Computed values

crystal & space group & theory & calculated largest energy gap near the Fermi level [eV] & calculated E$_{gap}$ (HOMO-LUMO) [eV] \\
\hline
AlGaInP$_{3}$ & C222$_{1}$ & r²SCAN+D3(BJ)-ATM & 1.853 & 1.853 \\